Calculated properties

Task: estimate the r2SCAN result for Ge in Fd-3m (in tension along [100], other stresses relaxed).
Answer: lateral strain ε_lat normal to the plane containing the load axis and [010] at 30% longitudinal tensile strain -5.4 %

Task: estimate the HSE06 on r²SCAN geometries result for an O atom (bonded to 1 In and 3 Zn; 3.37 Å from the defect) at an O vacancy (charge 0; the missing O was bonded to 1 Ga and 3 Zn; nearest metals Ga at 1.6 Å, Zn at 1.6 Å, Zn at 1.9 Å, Zn at 2.5 Å and Zn at 3.3 Å) in amorphous InGaZnO_x (In/Ga/Zn molar ratio 1/3/6) (remark: such values missed their lab check; a learned potential made the glass).
Answer: ¹⁷O NMR quadrupolar coupling parameter C_Q -2.92 MHz